DFT results

When the (11-20) surface of GaAl4P4As (R3m) (3.9 Å film) is calculated with DFT-PBEsol, the E_vac − E_VBM is 5.9 eV.
We ran DFT-r2SCAN on the (112̄0) Ga₂AlSbAs₂ surface (P3m1) (8.2 Å thick layer) and found that its conduction band minimum below the vacuum level is 4.0 eV.
When the (010) potassium nitrate phase IV surface (5.3 Å thick layer) is calculated with DFT-HSE06, the E_vac − E_VBM is 7.4 eV.
When LaFeSi (P4/nmm) is calculated with DFT-r2SCAN, the enthalpy of formation is -0.4 eV per atom.
We ran PET-OMat-S (machine-learned potential) on the (101̄0) wurtzite aluminum antimonide surface (7.6 Å thick layer) and found that its specific surface energy is 0.5 J/m2.
We ran MS2 on the (110) zinc-blende aluminum arsenide surface (6.0 Å thick layer) and found that its computed energy band gap is 0.6 eV. As measured, bulk AlAs (zincblende, F-43m) has a band gap of 2.15 eV (300 K, indirect).
When Ta₆C₂N (P312) is calculated with DFT-PBEsol, the density of states within about 0.4 eV of the Fermi energy is 0.328 states/eV per atom, the GH is 152.2 GPa, the E_VRH is 389.2 GPa, the maximum phonon frequency at Γ (simulation cell) is 699.2 cm^-1, the enthalpy of mixing ΔH_mix from the P3̄1m end members Ta₂N and Ta₂C is -14.72 meV per atom and the polycrystalline Poisson's ratio ν (Hill average) is 0.278.
We ran PET-OMAD-S (machine-learned potential) on P incorporated on the S sublattice (P_S) in shandite-type Rh₃Sn₂S₂ (1-in-8 replacement) and found that its substitution energy E_sub is 0.2 eV.
We ran DFT-PBEsol on VMo2GeSi5 (Cm) and found that its shortest interatomic distance is 2.525 angstrom.
We ran DFT (LDA) on LuScAlN₃ (Imm2) and found that its V/N is 11 Å^3/atom.
We ran BLYP+D3 on the (112̄0) CaZnO₂ surface (R3̄m) (6.4 Å thick layer) and found that its computed Eg^dir is 1.706 eV.
When 3R-tungsten diselenide is calculated with GFN1-xTB (tight binding), the maximum phonon frequency at Γ (simulation cell) is 309.4 cm^-1.